Calculated properties

amorphous In-Ga mixed oxide with a molar In-to-Ga ratio of 3:1, O atom (neighbours In at 2.07 Å (which has 5 O), In at 2.13 Å (6 O), In at 2.14 Å (5 O)), no defects, quench #8 by r2SCAN meta-GGA (remark: not checked against measurements; a learned potential made the glass) -> initial-state ΔBE(O 1s) vs. the O mean in the defect-free film -0.17 eV
amorphous In-Zn mixed oxide with a molar In-to-Zn ratio of 1:2, O atom (bonded to 2 In and 2 Zn; 3.09 Å from the defect) at an O vacancy (charge 0; the missing O was bonded to 1 In and 3 Zn; nearest metals Zn at 1.5 Å, Zn at 1.7 Å, Zn at 1.8 Å, In at 2.8 Å and In at 2.9 Å) by r2SCAN meta-GGA (remark: not checked against measurements; a learned potential made the glass; with the core hole its sign may differ) -> initial-state ΔBE(O 1s) vs. the O mean in the defect-free film 0.11 eV, O 1s binding energy shift without final-state effects, relative to the same atom in the absence of the defect 0.17 eV
amorphous Ga-Zn mixed oxide with a molar Ga-to-Zn ratio of 2:1, O atom (bonded to 2 Ga and 2 Zn; 2.76 Å from the defect) at interstitial H (charge -1; as H on metal; nearest metals Ga at 1.5 Å, Zn at 2.4 Å, Ga at 2.5 Å, Ga at 2.9 Å and Ga at 3.3 Å) by r2SCAN meta-GGA (remark: not checked against measurements; a learned potential made the glass; usually not the lowest form at this charge; without the cell's charged background, about 0.2 eV higher per unit of positive charge; with the core hole its sign may differ) -> initial-state ΔBE(O 1s) vs. the O mean in the defect-free film 0.49 eV, O 1s binding energy shift without final-state effects, relative to the same atom in the absence of the defect 0.37 eV
amorphous Ga-Zn mixed oxide with a molar Ga-to-Zn ratio of 1:2, O atom (of a hydroxyl; neighbours Zn at 2.00 Å (which has 4 O), Zn at 2.05 Å (4 O), Zn at 2.34 Å (5 O); H at 0.981 Å; 0.98 Å from the defect) at interstitial H (charge +1; as a hydroxyl; nearest metals Zn at 2.3 Å, Zn at 2.4 Å, Ga at 2.6 Å, Zn at 2.7 Å and Zn at 3.1 Å) by r2SCAN meta-GGA (remark: not checked against measurements; a learned potential made the glass; includes a lasting rearrangement of the glass; without the cell's charged background, about 0.2 eV higher per unit of positive charge; with the core hole its sign may differ) -> initial-state ΔBE(O 1s) vs. the O mean in the defect-free film 0.71 eV, O 1s binding energy shift without final-state effects, relative to the same atom in the absence of the defect 0.67 eV
amorphous In-Ga mixed oxide with a molar In-to-Ga ratio of 1:2, O atom (bonded to 2 In and 2 Ga; 3.18 Å from the defect) at an O vacancy holding one H (charge -1; as H on metal; the missing O was bonded to 3 Ga; nearest metals Ga at 1.6 Å, In at 2.2 Å, Ga at 2.3 Å, Ga at 2.9 Å and Ga at 3.4 Å) by r2SCAN meta-GGA (remark: not checked against measurements; a learned potential made the glass; metals trap two of the electrons, and in HSE06 such forms are almost never as stable as charge +1; without the cell's charged background, about 0.2 eV higher per unit of positive charge; with the core hole its sign may differ) -> initial-state ΔBE(O 1s) vs. the O mean in the defect-free film 0.15 eV, O 1s binding energy shift without final-state effects, relative to the same atom in the absence of the defect -0.18 eV
amorphous oxide with a metal composition of In:Ga:Zn = 1:1:4, O atom (bonded to 2 In and 2 Zn; 3.58 Å from the defect) at an O vacancy (charge +2; the missing O was bonded to 2 In and 2 Zn; nearest metals Zn at 2.2 Å, Zn at 2.2 Å, Ga at 2.7 Å, In at 2.8 Å and In at 2.9 Å) by r2SCAN meta-GGA (remark: not checked against measurements; a learned potential made the glass; without the cell's charged background, about 0.2 eV higher per unit of positive charge; with the core hole its sign may differ) -> initial-state ΔBE(O 1s) vs. the O mean in the defect-free film -0.05 eV, O 1s binding energy shift without final-state effects, relative to the same atom in the absence of the defect 0.13 eV
amorphous In-Ga-Zn oxide (In:Ga:Zn = 4:1:1), O atom (bonded to 4 In; 2.89 Å from the defect) at interstitial H (charge -1; as a hydroxyl; nearest metals Ga at 2.4 Å, In at 2.7 Å, In at 2.7 Å, In at 2.9 Å and In at 3.1 Å) by r2SCAN meta-GGA (remark: not checked against measurements; a learned potential made the glass; metals trap two of the electrons, and in HSE06 such forms are almost never as stable as charge +1; includes a lasting rearrangement of the glass; without the cell's charged background, about 0.2 eV higher per unit of positive charge; with the core hole its sign may differ) -> initial-state ΔBE(O 1s) vs. the O mean in the defect-free film 0.12 eV, O 1s binding energy shift without final-state effects, relative to the same atom in the absence of the defect 0.18 eV
amorphous oxide with a metal composition of In:Ga:Zn = 10:1:1, O atom (neighbours In at 2.06 Å (which has 5 O), In at 2.10 Å (5 O), In at 2.17 Å (5 O); 2.54 Å from the defect) at an O vacancy (charge 0; the missing O was bonded to 3 In and 1 Ga; nearest metals Ga at 1.5 Å, In at 2.2 Å, In at 2.2 Å, In at 2.8 Å and In at 3.6 Å) by r2SCAN meta-GGA (remark: not checked against measurements; a learned potential made the glass; the structure isn't a minimum in HSE06; includes a lasting rearrangement of the glass; with the core hole its sign may differ) -> initial-state ΔBE(O 1s) vs. the O mean in the defect-free film 0.13 eV, O 1s binding energy shift without final-state effects, relative to the same atom in the absence of the defect 0.30 eV
amorphous Ga-Zn oxide (Ga:Zn = 1:5), O atom (of a hydroxyl; neighbours Zn at 1.99 Å (which has 4 O), Zn at 1.99 Å (4 O), Zn at 2.03 Å (4 O); H at 0.966 Å; 0.97 Å from the defect) at an O vacancy holding two H (charge +2; as one H on metal and a hydroxyl; the missing O was bonded to 2 Ga and 1 Zn; nearest metals Ga at 1.7 Å, Zn at 2.0 Å, Ga at 2.9 Å, Zn at 3.0 Å and Ga at 3.3 Å) by r2SCAN meta-GGA (remark: not checked against measurements; a learned potential made the glass; without the cell's charged background, about 0.2 eV higher per unit of positive charge; with the core hole its sign may differ) -> initial-state ΔBE(O 1s) vs. the O mean in the defect-free film 1.22 eV, O 1s binding energy shift without final-state effects, relative to the same atom in the absence of the defect 2.08 eV
amorphous InGaZnO$_4$ (a-InGaZnO$_4$), O atom (bonded to 2 In and 2 Zn; 3.22 Å from the defect) at an O vacancy holding two H (charge 0; as one H on metal and a hydroxyl; the missing O was bonded to 3 In; nearest metals In at 2.0 Å, In at 2.2 Å, In at 2.3 Å, Zn at 3.0 Å and In at 3.2 Å) by r2SCAN meta-GGA (remark: not checked against measurements; a learned potential made the glass; includes a lasting rearrangement of the glass; with the core hole its sign may differ) -> initial-state ΔBE(O 1s) vs. the O mean in the defect-free film 0.31 eV, O 1s binding energy shift without final-state effects, relative to the same atom in the absence of the defect 0.23 eV
amorphous In-Zn mixed oxide with a molar In-to-Zn ratio of 2:1, O atom (bonded to 3 In and 1 Zn; 3.94 Å from the defect) at interstitial H (charge -1; as a hydroxyl; nearest metals Zn at 2.1 Å, Zn at 2.4 Å, In at 2.7 Å, In at 2.8 Å and In at 2.9 Å) by r2SCAN meta-GGA (remark: not checked against measurements; a learned potential made the glass; it may ionize in a larger cell; metals trap two of the electrons, and in HSE06 such forms are almost never as stable as charge +1; without the cell's charged background, about 0.2 eV higher per unit of positive charge; with the core hole its sign may differ) -> initial-state ΔBE(O 1s) vs. the O mean in the defect-free film -0.04 eV, O 1s binding energy shift without final-state effects, relative to the same atom in the absence of the defect 0.03 eV
amorphous oxide with a metal composition of In:Ga:Zn = 3:1:1, O atom (bonded to 3 In and 1 Zn; 3.81 Å from the defect) at interstitial H (charge -1; as a hydroxyl; nearest metals In at 2.4 Å, In at 2.7 Å, In at 2.7 Å, In at 3.0 Å and Ga at 3.2 Å) by r2SCAN meta-GGA (remark: not checked against measurements; a learned potential made the glass; the structure isn't a minimum in HSE06; it may ionize in a larger cell; metals trap two of the electrons, and in HSE06 such forms are almost never as stable as charge +1; without the cell's charged background, about 0.2 eV higher per unit of positive charge; with the core hole its sign may differ) -> initial-state ΔBE(O 1s) vs. the O mean in the defect-free film 0.34 eV, O 1s binding energy shift without final-state effects, relative to the same atom in the absence of the defect -0.04 eV
amorphous In-Ga mixed oxide with a molar In-to-Ga ratio of 1:5, O atom (bonded to 3 Ga; 3.60 Å from the defect) at interstitial H (charge +1; as a hydroxyl; nearest metals Ga at 2.3 Å, In at 2.6 Å, Ga at 2.7 Å, In at 2.9 Å and In at 2.9 Å) by r2SCAN meta-GGA (remark: not checked against measurements; a learned potential made the glass; without the cell's charged background, about 0.2 eV higher per unit of positive charge; with the core hole its sign may differ) -> initial-state ΔBE(O 1s) vs. the O mean in the defect-free film 0.02 eV, O 1s binding energy shift without final-state effects, relative to the same atom in the absence of the defect 0.26 eV
amorphous In-Ga oxide (In:Ga = 2:1), O atom (bonded to 3 In and 1 Ga; 3.63 Å from the defect) at interstitial H (charge -1; as H on metal; nearest metals In at 1.9 Å, In at 2.0 Å, In at 2.3 Å, Ga at 3.2 Å and In at 3.3 Å) by r2SCAN meta-GGA (remark: not checked against measurements; a learned potential made the glass; usually not the lowest form at this charge; without the cell's charged background, about 0.2 eV higher per unit of positive charge; with the core hole its sign may differ) -> initial-state ΔBE(O 1s) vs. the O mean in the defect-free film -0.08 eV, O 1s binding energy shift without final-state effects, relative to the same atom in the absence of the defect -0.03 eV
amorphous oxide with a metal composition of In:Ga:Zn = 1:4:1, O atom (bonded to 4 Ga; 3.48 Å from the defect) at interstitial H (charge +1; as a hydroxyl; nearest metals Ga at 2.5 Å, Ga at 2.5 Å, Ga at 2.8 Å, Ga at 2.8 Å and In at 3.0 Å) by r2SCAN meta-GGA (remark: not checked against measurements; a learned potential made the glass; without the cell's charged background, about 0.2 eV higher per unit of positive charge; with the core hole its sign may differ) -> initial-state ΔBE(O 1s) vs. the O mean in the defect-free film 0.35 eV, O 1s binding energy shift without final-state effects, relative to the same atom in the absence of the defect 0.05 eV
amorphous oxide with a metal composition of In:Ga:Zn = 2:1:2, O atom (bonded to 2 In and 2 Zn; 3.19 Å from the defect) at interstitial H (charge -1; as H on metal; nearest metals Zn at 1.6 Å, In at 1.9 Å, Ga at 3.4 Å, Zn at 3.5 Å and Zn at 3.5 Å) by r2SCAN meta-GGA (remark: not checked against measurements; a learned potential made the glass; usually not the lowest form at this charge; without the cell's charged background, about 0.2 eV higher per unit of positive charge; with the core hole its sign may differ) -> initial-state ΔBE(O 1s) vs. the O mean in the defect-free film 0.32 eV, O 1s binding energy shift without final-state effects, relative to the same atom in the absence of the defect 0.08 eV
amorphous Ga-Zn oxide (Ga:Zn = 1:1), O atom (bonded to 4 Zn; 3.66 Å from the defect) at interstitial H (charge -1; as H on metal; nearest metals Ga at 1.6 Å, Zn at 2.2 Å, Ga at 2.5 Å, Zn at 2.9 Å and Zn at 3.0 Å) by r2SCAN meta-GGA (remark: not checked against measurements; a learned potential made the glass; usually not the lowest form at this charge; without the cell's charged background, about 0.2 eV higher per unit of positive charge; with the core hole its sign may differ) -> initial-state ΔBE(O 1s) vs. the O mean in the defect-free film -0.31 eV, O 1s binding energy shift without final-state effects, relative to the same atom in the absence of the defect 0.08 eV
amorphous In-Zn mixed oxide with a molar In-to-Zn ratio of 5:1, O atom (bonded to 3 In; 2.90 Å from the defect) at interstitial H (charge -1; as H on metal; nearest metals In at 1.9 Å, In at 1.9 Å, In at 3.2 Å, In at 3.2 Å and In at 3.5 Å) by r2SCAN meta-GGA (remark: not checked against measurements; a learned potential made the glass; usually not the lowest form at this charge; includes a lasting rearrangement of the glass; without the cell's charged background, about 0.2 eV higher per unit of positive charge; with the core hole its sign may differ) -> initial-state ΔBE(O 1s) vs. the O mean in the defect-free film -0.17 eV, O 1s binding energy shift without final-state effects, relative to the same atom in the absence of the defect 0.19 eV
amorphous oxide with a metal composition of In:Ga:Zn = 3:2:1, O atom (bonded to 3 In and 1 Ga; 2.46 Å from the defect) at an O vacancy with one H 2.8 Å away (charge -1; as H on metal; the missing O was bonded to 4 In; the metals nearest to the vacant site are In at 1.7 Å, In at 2.0 Å, In at 2.2 Å, In at 2.4 Å and Ga at 3.4 Å) by r2SCAN meta-GGA (remark: not checked against measurements; a learned potential made the glass; it may ionize in a larger cell; metals trap two of the electrons, and in HSE06 such forms are almost never as stable as charge +1; without the cell's charged background, about 0.2 eV higher per unit of positive charge; with the core hole its sign may differ) -> initial-state ΔBE(O 1s) vs. the O mean in the defect-free film 0.03 eV, O 1s binding energy shift without final-state effects, relative to the same atom in the absence of the defect 0.46 eV
amorphous oxide with a metal composition of In:Ga:Zn = 3:1:2, O atom (bonded to 4 In; 2.93 Å from the defect) at an O vacancy holding one H (charge +1; as H on metal; the missing O was bonded to 3 In and 1 Ga; nearest metals Ga at 1.9 Å, In at 2.2 Å, In at 2.3 Å, In at 2.7 Å and Zn at 3.0 Å) by r2SCAN meta-GGA (remark: not checked against measurements; a learned potential made the glass; without the cell's charged background, about 0.2 eV higher per unit of positive charge; with the core hole its sign may differ) -> initial-state ΔBE(O 1s) vs. the O mean in the defect-free film -0.07 eV, O 1s binding energy shift without final-state effects, relative to the same atom in the absence of the defect -0.04 eV
amorphous In$_2$O$_3$ (a-In$_2$O$_3$), O atom (of a hydroxyl; neighbours In at 2.35 Å (which has 7 O), In at 2.43 Å (5 O), In at 2.46 Å (5 O); H at 0.969 Å; 0.97 Å from the defect) at interstitial H (charge -1; as a hydroxyl; nearest metals In at 2.6 Å, In at 2.7 Å, In at 2.8 Å, In at 2.8 Å and In at 2.9 Å) by r2SCAN meta-GGA (remark: not checked against measurements; a learned potential made the glass; metals trap two of the electrons, and in HSE06 such forms are almost never as stable as charge +1; includes a lasting rearrangement of the glass; without the cell's charged background, about 0.2 eV higher per unit of positive charge; with the core hole its sign may differ) -> initial-state ΔBE(O 1s) vs. the O mean in the defect-free film 0.40 eV, O 1s binding energy shift without final-state effects, relative to the same atom in the absence of the defect 0.63 eV
amorphous Ga$_2$O$_3$ (a-Ga$_2$O$_3$), O atom (neighbours Ga at 1.78 Å (which has 4 O), Ga at 1.83 Å (5 O)), no defects, quench #7 by r2SCAN meta-GGA (remark: not checked against measurements; a learned potential made the glass) -> initial-state ΔBE(O 1s) vs. the O mean in the defect-free film -0.36 eV
amorphous In-Zn mixed oxide with a molar In-to-Zn ratio of 1:1, O atom (bonded to 2 In and 2 Zn; 3.50 Å from the defect) at interstitial H (charge -1; as a hydroxyl; nearest metals In at 2.2 Å, Zn at 2.3 Å, Zn at 2.3 Å, Zn at 2.5 Å and Zn at 2.8 Å) by r2SCAN meta-GGA (remark: not checked against measurements; a learned potential made the glass; it may ionize in a larger cell; metals trap two of the electrons, and in HSE06 such forms are almost never as stable as charge +1; without the cell's charged background, about 0.2 eV higher per unit of positive charge; with the core hole its sign may differ) -> initial-state ΔBE(O 1s) vs. the O mean in the defect-free film 0.04 eV, O 1s binding energy shift without final-state effects, relative to the same atom in the absence of the defect 0.06 eV
amorphous Ga-Zn oxide (Ga:Zn = 5:1), O atom (bonded to 3 Ga; 3.13 Å from the defect) at an O vacancy with one H 2.2 Å away (charge -1; as H on metal; the missing O was bonded to 2 Ga and 1 Zn; the metals nearest to the vacant site are Ga at 1.6 Å, Ga at 1.7 Å, Zn at 2.4 Å, Ga at 3.0 Å and Ga at 3.1 Å) by r2SCAN meta-GGA (remark: not checked against measurements; a learned potential made the glass; metals trap two of the electrons; without the cell's charged background, about 0.2 eV higher per unit of positive charge; with the core hole its sign may differ) -> initial-state ΔBE(O 1s) vs. the O mean in the defect-free film -0.28 eV, O 1s binding energy shift without final-state effects, relative to the same atom in the absence of the defect -0.18 eV